Calculated properties

crystal & symmetry & system & theory & remark & result \\
\hline
carbon (C) & Fd$\bar{3}$m & interstitial W (W$_{i}$) diffusion, path: the lowest for long-range travel, charge 0 & HSE06 & a rival form or path lies close; the same calculation in r2SCAN missed its lab check & migration volume (positive if pressure raises the barrier) 3.1 Å³; slope of the migration barrier with tensile biaxial strain in the (001) plane (minimum over orientations) -284 meV/%; slope of the migration barrier with tensile biaxial strain in the (001) plane (maximum over orientations) 51 meV/%; slope of the migration barrier with tensile strain under uniaxial stress along [110] (minimum over orientations) -275 meV/%; slope of the migration barrier with tensile strain under uniaxial stress along [110] (maximum over orientations) 325 meV/% \\
anion dissociation (TeF$_{2}$⁻ → TeF⁻ + F, gas phase) & - & - & ωB97M-V//ωB97X-D3(BJ) & not checked against measurements & dissociation energy at 0 K 3.77 eV \\
amorphous 5:1:3 indium-gallium-zinc oxide & - & In atom (bonded to 4 O and 1 H; to 5 O without the defect; 1.96 Å from the defect) at an O vacancy holding two H (charge +2; as one H on metal and a hydroxyl; the missing O was bonded to 3 In and 1 Zn; nearest metals In at 2.1 Å, In at 2.1 Å, In at 2.6 Å, Zn at 2.7 Å and In at 3.6 Å) & LAK on r2SCAN geometries & such values missed their lab check, which had only other elements; a learned potential made the glass; includes a lasting rearrangement of the glass & quadrupole coupling C_Q of ¹¹⁵In -408 MHz \\
one Al atom on suspended single-layer 1H-TaS$_{2}$ with two vertically aligned S vacancies, one per face & - & - & rev-vdW-DF2 & not checked against measurements & barrier to pass through the sheet from where it lands 1.99 eV \\
O-deficient, Pb-doped monoclinic Hf$_{0.5}$Zr$_{0.5}$O$_{2}$ (P21/c), 3.12% of cation sites holding Pb and 1.56% of O sites empty for charge neutrality & - & stress-free, one quasi-random Zr16Hf15PbO63 cell & LDA & not checked against measurements & mean optical permittivity 5.25 \\
reaction Ru(C2H5)Cp(CO)2* → Ru(CH3CH)Cp(CO)2* + H* on Ru(0001) precovered with 1.3 (Cp) per nm² & - & 1.59 nm² cell & rev-vdW-DF2 & this method missed its lab check on clean surfaces' barriers & activation barrier from the adsorbed reactant 0.28 eV; energy of the transition state relative to the gas-phase reactant -2.46 eV; energy of the transition state less that on the clean surface, both relative to the gas 0.07 eV \\
gaseous AsH(vinyl) & - & name: hydrido(vinyl)arsenic & ωB97M-V//ωB97X-D3(BJ) & - & change in the cation's energy on relaxing from the neutral's geometry -0.07 eV; change in the anion's energy on relaxing from the neutral's geometry -0.06 eV \\
the gas-phase ligand exchange HfCl4 + Al(C2H5)3 → Hf(C2H5)Cl3 + Al(C2H5)2Cl & - & - & ωB97X-D3(BJ) & - & transition-state entropy at 298 K and 1 bar (relative to the separated reactants, singlet path, step 2 of 2) -184.1 J/(mol K); zero-point contribution to the transition-state enthalpy (relative to the separated reactants, singlet path, step 2 of 2) 5.1 kJ/mol \\
cubic indium(III) arsenide & F$\bar{4}$3m & point defect Ti$_{In}$, charge +1 & r2SCAN & - & distance from Ti to As (the 4 nearest As) 2.50 Å \\
low-density amorphous structure of InGaZnO$_{4}$ at 5.24 grams per cubic centimetre & - & O atom (bonded to 2 Ga and 1 Zn at 1.84 to 2.06 Å), defect-free, quenched sample 8 & r2SCAN with semicore states & such values missed their lab check; a learned potential made the glass & quadrupole coupling C_Q of ¹⁷O 5.79 MHz \\
Ga$_{2}$O$_{3}$ with an amorphous structure & - & Ga atom (bonded to 4 O; 3.65 Å from the defect) at an O vacancy holding two H (charge 0; as two H on metals; the missing O was bonded to 4 Ga; nearest metals Ga at 1.8 Å, Ga at 2.1 Å, Ga at 2.2 Å, Ga at 2.3 Å and Ga at 3.2 Å) & r2SCAN & such values missed their lab check; a learned potential made the glass & quadrupole coupling C_Q of ⁷¹Ga -18.8 MHz; field-gradient asymmetry η 0.65 \\
additional Cu atom in phosphosilicate glass (PSG) containing one P atom for every eight Si atoms & - & charge +2, mean over cells' lowest sites & r2SCAN & this method missed its lab check; the glass is a bond-switching model & distance from Cu to its nearest atom 1.85 Å \\
rhodium metal (Rh) & Fm$\bar{3}$m & freestanding 1.76 nm (111) film, 8 atomic layers, with 8 N atoms/nm² adsorbed in an ordered layer on the top face, 300 K, current along [10-1] & r2SCAN & not checked against measurements; magnetic here, unlike the bulk, perhaps spuriously; functionals differ widely on its moments; the adsorbed layer is unstable against desorbing as molecules & ballistic conductance per width 34.6 G₀/nm; ballistic conductance per cross-sectional area 1.53 ×10¹⁵ S/m²; ratio to the bulk's ballistic conductance per area 0.660; ratio to the bulk's conductivity (at the same constant relaxation time) 0.438; share of the ballistic conductance in the majority spin channel 49 % \\
a parallel bilayer of MoS2 in AbA BcB stacking & - & sites lettered from the bottom, anions in capitals, in an applied vertical field D/ε0, positive upward, atoms held fixed, steps are vacuum above minus below, without the applied field's own drop & LDA & not checked against measurements & electrostatic potential step at -2 V/nm -2157.4 mV; electrostatic potential step at -1 V/nm -1120.9 mV; electrostatic potential step at -0.4 V/nm -499.1 mV; electrostatic potential step at 0 V/nm -84.5 mV; electrostatic potential step at 0.4 V/nm 330.1 mV; electrostatic potential step at 1 V/nm 951.7 mV \\
Cd at the fcc Al Σ9 (221)[1$\bar{1}$0] symmetric tilt GB & - & substituting for Al 2.5 Å from the boundary plane, one solute atom per 0.96 nm² & r2SCAN & this method missed its lab check & segregation energy from a substitutional site in bulk Al (negative if bound) -0.19 eV \\
hafnia (HfO$_{2}$) & P4$_{2}$/nmc & point defect Sn$_{Hf}$ & G0W0 from r2SCAN + r2SCAN relaxation energies & the host's gap may be too narrow; the carriers probably lie mostly on the host's atoms; not converged with the cell's size; not checked against measurements & transition level above valence band (0/-2) 4.42 eV \\
aqueous conversion of [VO2F2]⁻ (tetrahedral, singlet) to [VO2F2(H2O)2]⁻ (octahedral, singlet) & - & balanced by liquid water & LC-ωPBE-D3(BJ)/SMD//B3LYP-D4 with no outer waters & not checked against measurements & standard Gibbs energy change at 25 °C 46.1 kJ/mol \\
C15 CaPt$_{2}$ & - & r2SCAN structure & HSE06 + Boltzmann transport with a constant relaxation time & the same calculation in r2SCAN missed its lab check on Hall coefficients for a constant mean free path; the mean Hall coefficient's sign depends on the scattering that is assumed & ordinary weak-field Hall coefficient at 295 K (negative if electron-like) 1.51 ×10⁻¹⁰ m³/C \\
gas-phase dissociation Rh(allyl)3⁺ → Rh(allyl)2⁺ + allyl & - & - & ωB97M-V//ωB97X-D3(BJ) & not checked against measurements & dissociation energy at 0 K 1.31 eV \\
SF$_{4}$/α-Al$_{2}$O$_{3}$(0001) (clean surface) & - & coverage 0.73 per nm², reacted: split into SF3 (on O) and F (on Al), 1 S-F bond opened & rev-vdW-DF2//r2SCAN+rVV10 & not checked against measurements; other products may be lower & reactive adsorption energy from the gas (negative if exothermic) -1.82 eV \\
gallium(III) arsenide (GaAs) & F$\bar{4}$3m & ordered alloy with phosphorus at a site fraction x = 1/8 on the arsenic sublattice, neutral Ga8As7P cell of symmetry F-43m, in tension along [111], other stresses relaxed & r2SCAN & - & transverse strain (perpendicular to the load and to [1-10], at 1% tensile strain) -0.2 %; transverse strain (perpendicular to the load and to [1-10], at 2.5% tensile strain) -0.4 %; transverse strain (perpendicular to the load and to [1-10], at 5% tensile strain) -0.7 %; transverse strain (perpendicular to the load and to [1-10], at 7.5% tensile strain) -1.0 %; transverse strain (perpendicular to the load and to [1-10], at 10% tensile strain) -1.2 %; transverse strain (perpendicular to the load and to [1-10], at 12.5% tensile strain) -1.3 % \\
isolated system of one neutral gallium atom and one neutral bromine atom & - & lowest electronic state found, relative to the separate atoms & scalar-relativistic PBE0 & not checked against measurements & interaction energy (2 Å apart) -3.278 eV \\
oxygen monovacancy in the near-interface region of nitrogen-incorporated SiO$_{2}$ on the 4H-SiC polar faces & - & 3.0 Å into the amorphous SiO2 from interface 1, the Si face, (0001), of 4H-SiC against nitrided SiO2, at a site bonded to 2 Si & HSE06 & one site in one model; a lower state of another sort isn't counted; this method missed its lab check & effective correlation energy U (charge +1) -0.77 eV \\
one Ag atom on free-standing pristine monolayer GaS & - & where it lands & r2SCAN+rVV10 & - & Bader charge of Ag 0.16 e; Hirshfeld moment of Ag 0.56 μB; net spin moment 1 μB; shortest Ag-S distance 2.82 Å \\
C$_{2}$H$_{5}$_ads → C$_{2}$H$_{4}$_ads + H_ads on aluminum-terminated theta-phase CuAl$_{2}$(001) & - & - & rev-vdW-DF2 & not checked against measurements & reaction energy (each species adsorbed separately) 0.22 eV \\
AlClI$_{2}$ on Al/Ir-terminated IrAl(110) & - & - & detailed balance with unit sticking on r2SCAN+rVV10//rev-vdW-DF2 & the same calculation in rev-vdW-DF2 missed its lab check on binding energies & log10 of the desorption rate constant in s⁻¹ (200 °C) -19.7; log10 of the desorption rate constant in s⁻¹ (300 °C) -13.3; log10 of the desorption rate constant in s⁻¹ (400 °C) -8.8 \\
reaction MoO2Cl2(g) + H2O(g) → Mo(s) + 3/2 O2(g) + 2 HCl(g) & - & - & r2SCAN+rVV10//rev-vdW-DF2 & this method missed its lab check, putting depositions too far uphill & electronic reaction energy 7.77 eV; reaction free energy with each gas at 1 bar (200 °C) 6.68 eV; reaction free energy with each gas at 1 bar (300 °C) 6.49 eV; reaction free energy with each gas at 1 bar (400 °C) 6.31 eV \\
amorphous 3:2:1 indium-gallium-zinc oxide & - & O atom (neighbours Ga at 1.85 Å (which has 4 O), Zn at 1.96 Å (4 O), In at 2.07 Å (4 O); 3.66 Å from the defect) at an O vacancy holding one H (charge 0; as H on metal; the missing O was bonded to 3 In; nearest metals In at 2.0 Å, In at 2.3 Å, In at 2.5 Å, In at 3.0 Å and In at 3.5 Å) & r2SCAN & a learned potential made the glass; it may ionize in a larger cell; this form is never the stable one in HSE06 & net s spin on the atom (in its PAW sphere) 0.007 electrons; net p spin on the atom (in its PAW sphere) 0.061 electrons \\
cyclo[CH(SiI)CHCHCHCH]* -> cyclo[CH(Si)CHCHCHCH]* + I* on Si-terminated TaSi$_{2}$(10$\bar{1}$2) & - & - & harmonic transition-state theory on RPBE//rev-vdW-DF2 & the surface itself rearranges; the barrier may be too low, as DFT didn't follow the whole path & log10 of the backward rate constant in s⁻¹ (300 °C, per site at unit coverages) 5.3 \\
gas-phase reaction Si(CH3)2(N(CH3)2)2 + Si(OH)2(OSiH3)2 → Si(CH3)2(N(CH3)2)(OSi(OH)(OSiH3)2) + HN(CH3)2 & - & second reactant: a molecular model of a geminal silanol; surface modeled: silica & PBE0-D3(BJ)//ωB97X-D3(BJ) & not checked against measurements; part of the path wasn't followed, so the barrier may be higher & activation enthalpy at 298 K (from separated reactants, singlet path) 21.8 kJ/mol \\
F-doped amorphous In-Zn-O (one F_O, In:Zn = 1:3) & - & at an O site originally bonded to Zn at 1.93 Å, Zn at 2.02 Å, Zn at 2.03 Å, In at 2.11 Å & r2SCAN & a learned potential made the glass; not checked against measurements; one site in one model; in a larger cell the conduction band may take its electrons & transition level below conduction band (+1/-1) -0.91 eV \\
hexagonal indium(III) nitride & - & point defect Si$_{In}$ & HSE06 & a further charge may be stable; this method missed its lab check & highest stable charge 1 e; lowest stable charge 0.00 e \\